{"formula": "Ba2PdP3", "sg": "P21/c", "case": "r²SCAN geometry, a < b < c setting", "xc": "r2SCAN+SOC + Boltzmann transport with a constant relaxation time", "remark": "the same calculation in r2SCAN missed its lab check on Hall coefficients for a constant mean free path; without dispersion, so weakly bound layers or chains may lie too far apart; a component's sign depends on the scattering that is assumed; so anisotropic that a polycrystal's value can lie far from the mean", "ordinary weak-field Hall coefficient at 295 K (negative if electron-like) (averaged over directions) [×10⁻¹⁰ m³/C]": 11.3}
{"formula": "Ce-doped antipolar orthorhombic Pbca Hf0.5Zr0.5O2 with 6.25% of the cation sites occupied by Ce", "case": "epitaxially strained to the (001) plane of the polar phase at +2% biaxial strain, in its own lowest-energy orientation, single Hf15Zr15Ce2O64 SQS", "xc": "r2SCAN+rVV10", "remark": "not checked against measurements", "shortest edge of the pseudocubic cell [Å]": 4.961, "middle edge of the pseudocubic cell [Å]": 5.168, "longest edge of the pseudocubic cell [Å]": 5.376}
{"formula": "dissociation of adsorbed H2O into adsorbed OH and H on Ru(0001) at an EtCp precoverage of 1.9 nm⁻²", "case": "slab cell with a surface area of 1.59 nm²", "xc": "RPBE//rev-vdW-DF2", "remark": "the clean surface's cell may differ in width", "energy of the transition state less that on the clean surface, both relative to the gas [eV]": 0.17}
{"formula": "Cl atom adsorbed on the surface of a freestanding 1T-HfSe2 monolayer", "xc": "dielectric-dependent range-separated hybrid r2SCAN", "most stable charge with Fermi level in mid gap [e]": -1, "highest stable charge [e]": 1, "lowest stable charge [e]": -1}
{"formula": "clean W(110) surface", "case": "F atom (bonded to 2 W of the surface) of the adsorbed product of the step MoF6 → MoF5* + F*, adsorbate coverage of 0.88 per nm²", "xc": "r2SCAN+rVV10", "remark": "the product may have lower forms", "shortest bond length F-W (to the surface) [Å]": 2.09, "longest bond length F-W (to the surface) [Å]": 2.13, "height above the adsorbate-free surface's top heavy atom [Å]": 1.6}
{"formula": "gaseous AlCl2(NH3)", "case": "name: amminedichloroaluminium", "xc": "ωB97X-D3(BJ)", "Hirshfeld charge on the Al atom [e]": 0.24, "Hirshfeld charge on each Cl atom [e]": -0.28, "Hirshfeld charge on the ammine ligand [e]": 0.32, "Hirshfeld spin population on the Al atom": 0.78, "Hirshfeld spin population on each Cl atom": 0.08, "Hirshfeld spin population on the ammine ligand": 0.07}
{"formula": "cubic strontium titanate", "sg": "Pm-3m", "case": "copper interstitial", "xc": "r²SCAN", "distance from the Cu atom to its nearest neighbour, O (charge +3) [Å]": 1.82, "distance from the Cu atom to its nearest neighbour, O (charge +2) [Å]": 1.91, "distance from the Cu atom to its nearest neighbour, O (charge +1) [Å]": 1.88}
{"formula": "SiO2-capped Si0.5Ge0.5(001) pseudomorphically strained to silicon", "case": "Si atom (bonded to 4 O at 1.59 to 1.61 Å; 6.1 Å into the amorphous SiO2 from the interface) in a stack", "xc": "HSE06", "remark": "one small model of the interface; the alloy is an ordered stand-in", "intrinsic-atomic-orbital (IAO) charge of Si (ground state) [e]": 1.86}
{"formula": "4H-SiC", "sg": "P63mc", "case": "F on C's site next to a vacancy of C, 4H polytype, charge 0, spin 1/2, on the quasi-cubic site of C and the quasi-cubic site of C, about C1 symmetry, nucleus: Si with 3 C at 1.88 to 1.96 Å and 1 Si at 2.43 Å, 2.96 Å from the atom with the most spin", "xc": "HSE06", "remark": "the isotropic part lacks core polarization", "isotropic ²⁹Si hyperfine coupling a [MHz]": -55.7, "axial ²⁹Si hyperfine coupling b (A∥ = a + 2b) [MHz]": -3.12}
{"formula": "β-Si3N4(0001), surface coverage 6.0 NH2 nm⁻² and 6.0 NH nm⁻²", "case": "reaction N-Zr(NMe2)3* + NH3 → N-Zr(NH2)(NMe2)2* + HNMe2 (co-reactant's ligand exchange; following N-H* + Zr(NMe2)4 → N-Zr(NMe2)3* + HNMe2; the grafted Zr is bonded to one NH and one NH2 of the surface), in-plane supercell area 1.50 nm²", "xc": "HSE06-D3(BJ)//r2SCAN+rVV10", "remark": "r2SCAN+rVV10 missed its lab check on barriers; the saddle covers only part of the step", "activation barrier (from the adsorbed state) [eV]": 1.04, "transition-state energy (relative to the separated reactants) [eV]": 0.33, "reverse barrier (from the adsorbed products) [eV]": 0.77}
{"formula": "substrate-free Hf0.5Zr0.5O2 film 5 cation layers thick, cut parallel to the (101) plane of the monoclinic P21/c crystal", "case": "bare, with alternating planes of hafnium and zirconium", "xc": "one-shot HSE06 on r2SCAN+rVV10 orbitals and geometries", "remark": "not checked against measurements", "surface energy (mean of both faces) [J/m2]": 1.60, "energy relative to the bulk monoclinic (P21/c) phase [meV per cation]": 820.2}
{"formula": "the C11b MoSi2(110) / 7 atomic planes of N-terminated rock-salt TaN(111) / C11b MoSi2(110) junction", "case": "listed from the bottom up, matched at 3:7:3 surface cells, strained by up to 3.3%, each crystal's close-packed rows turned from the last one's by 19° then 19°", "xc": "PBEsol + Landauer transport", "remark": "the same calculation in r2SCAN missed its lab check on sharp joins of pure metals; an idealized interface; sensitive to the cell, as the crystal has few channels", "specific resistance [fΩ m²]": 40.4, "mean electron reflection probability [%]": 83.3, "Landauer conductance per area [×10¹⁵ S/m²]": 0.02062}
{"formula": "HfO2", "sg": "Pca21", "case": "Bi on Hf's site, in the growth that favours it most, with chemical potentials relative to the elements of -1.56 eV for Bi and -9.15 eV for Hf", "xc": "r2SCAN with HSE06 band edges", "remark": "not checked against measurements", "formation energy with Fermi level at valence band top (charge +1) [eV]": -0.39, "formation energy with Fermi level at valence band top (charge 0) [eV]": 1.55, "formation energy with Fermi level at valence band top (charge -1) [eV]": 3.46, "formation energy with Fermi level in mid gap [eV]": 0.41}
{"formula": "amorphous ternary oxide containing gallium and zinc in a mole ratio of 5 to 1", "case": "O atom (neighbours Ga at 1.85 Å (which has 4 O), Ga at 1.88 Å (5 O), Zn at 2.02 Å (4 O)), no defects, quench #1", "xc": "r2SCAN ΔSCF", "remark": "not checked against measurements; a learned potential made the glass", "core-level O 1s binding-energy shift (relative to its element's mean in the defect-free film) [eV]": -0.14}
{"formula": "bare Mo(110)", "case": "reaction MoO2Br2 → MoO2Br* + Br* at a full inhibitor layer of (dimethylamino)trimethylsilane (bound by SiMe3(NMe2) → SiC5H14N* + ½ H2; 2.0 per nm²), less one molecule per cell,, 1.54 nm² cell, gas at 10 Pa", "xc": "transition-state theory on optB88-vdW//r2SCAN+rVV10", "remark": "not checked against measurements; an upper limit; other bonds change too; with estimated vibrations", "log10 of the net rate per site in s⁻¹, ignoring competing reactions (250 °C)": 4.1, "log10 of the net rate per site in s⁻¹, ignoring competing reactions (400 °C)": 4.1, "log10 of the net rate per site in s⁻¹, ignoring competing reactions (550 °C)": 4.0}
{"formula": "c-silicon", "case": "gold interstitial, minimum-energy configuration at every charge state", "xc": "DD-r2SCAN", "lowest principal value of the elastic dipole (positive if it expands the crystal) (charge +1, Fermi level at the valence band top) [eV]": 9.2, "middle principal value of the elastic dipole (positive if it expands the crystal) (charge +1, Fermi level at the valence band top) [eV]": 12.5, "highest principal value of the elastic dipole (positive if it expands the crystal) (charge +1, Fermi level at the valence band top) [eV]": 12.5}